Simulation summary

Task: estimate the DFT-HSE06 result for interstitial H near the interface of non-crystalline SiO2 on β-Ga2O3(-201) (on the a-SiO2 side, 1.6 Å from interface 2, bonds: 1 O at charge +1, 1 Ga at charge -1) (remark: one site in one model; one charge is only metastable; the H stays a proton, with its electrons on the stack's own atoms; its depth differs with its charge; this method missed its lab check; includes rebonding).
Answer: vertical level above valence band of β-Ga2O3 (charge 0 to +1) 1.64 eV, Franck-Condon relaxation energy in charge state +1 after the vertical transition from 0 4.65 eV and mass-weighted displacement ΔQ between charge states +1 and 0 9.0 amu^½ Å

Q: What does DFT-HSE06 give for an O vacancy near the interface of amorphous Al2O3 on β-Ga2O3(-201) (3.4 Å into the amorphous Al2O3 from interface 1, at a site bonded to 3 Al) (remark: one site in one model; one charge is only metastable; a lower structure may be missing; this method missed its lab check; includes rebonding)?
A: The vertical level above valence band of β-Ga2O3 (charge +1 to +2) is 1.31 eV, the Franck-Condon relaxation energy in charge state +2 after the vertical transition from +1 is 3.17 eV and the mass-weighted displacement ΔQ between charge states +2 and +1 is 8.5 amu^½ Å.